hybrid DFT (HSE06) gives H at an interstitial site near the interface between (001)-oriented bixbyite In2O3 and an amorphous Al2O3 overlayer (7.3 Å into the bixbyite In2O3 from interface 1, bonded to 1 O at charge +1, bonded to 2 In at charge -1) (remark: one site in one model; a metastable level; this method missed its lab check) a transition level above valence band of bixbyite In2O3 (0/-1) of 2.26 eV, a transition level below conduction band of bixbyite In2O3 (0/-1) of 0.34 eV, a transition level above valence band of amorphous Al2O3 (0/-1) of 2.36 eV and a transition level below conduction band of amorphous Al2O3 (0/-1) of 3.08 eV.